First-principles data

According to optB88-vdW//r²SCAN+rVV10, the reaction O-H* + HfCp(OMe)3 → O-Hf(C5H5)(OMe)2* + MeOH (HfCp(OMe)3 = (cyclopentadienyl)trimethoxohafnium) at a full inhibitor layer of bis(dimethylamino)dimethylsilane (bound by SiMe2(NMe2)2 + H* → SiC4H12N* + C2H7N; 2.1 per nm²), less one molecule per cell, on a-SiO2 (4.1 OH/nm²) (lateral cell area: 1.45 nm²) (remark: not checked against measurements; one patch of a glass that a learned potential made; the reference layer relaxed to a lower form; the slab has a lower form) has a ΔE‡ relative to the separated reactants of -0.86 eV, a ΔE‡ (from the adsorbed state) of 0.29 eV, a ΔETS = ETS(with inhibitor) − ETS(without inhibitor), best site on each surface of 0.41 eV, a reaction energy to the adsorbed products, relative to the separated reactants of -1.16 eV and a ΔE, separated reactants → separated products of -0.73 eV.

According to optB88-vdW//r²SCAN+rVV10, the reaction [C5H14NSi]* + Hf(OtBu)4 → OtBu* + [C5H14NSi]Hf(OtBu)3* (Hf(OtBu)4 = tetrakis(tert-butoxo)hafnium) at a full inhibitor layer of (dimethylamino)trimethylsilane (bound by SiMe3(NMe2) → SiC5H14N* + ½ H2; 1.9 per nm²), less one molecule per cell, on bare Ru(0001) (1.57 nm² cell) (remark: not checked against measurements; from a constrained structure, not a true saddle) has a ΔE‡ relative to the separated reactants of 1.43 eV and a ΔE‡ (from the adsorbed state) of 2.93 eV.

According to HSE06-D3(BJ)//r²SCAN+rVV10, the reaction N-H* + Hf(NMe2)4 → N-Hf(NMe2)3* + HNMe2 (Hf(NMe2)4 = tetrakis(dimethylamido)hafnium) at a full inhibitor layer of HCOOH (bound by HCOOH + NH2* → CHO2* + NH3; 4.3 per nm²) on a-Si3N4 with an areal density of 4.3 per nm² for NH2 and 4.3 per nm² for NH (lateral cell area: 1.16 nm²) (remark: not checked against measurements; an unconfirmed saddle; its edge-sharing tetrahedra may be unusually reactive; one patch of a glass that a learned potential made; the slab has a lower form) has a ΔE‡ relative to the separated reactants of -0.33 eV, a ΔE‡ (from the adsorbed state) of 0.68 eV and a ΔETS = ETS(with inhibitor) − ETS(without inhibitor), best site on each surface of 0.60 eV.